Computed values

| Formula | Space group | Case | Method | Remark | Surface energy γ [J/m^2] |
|---|---|---|---|---|---|
| CrLaOSe2 | C2/m, no. 12 | (010)-oriented surface, film 7.7 angstroms in thickness | hybrid DFT (HSE06) | doubtful: it includes the strain energy of another functional's geometry | 0.86 |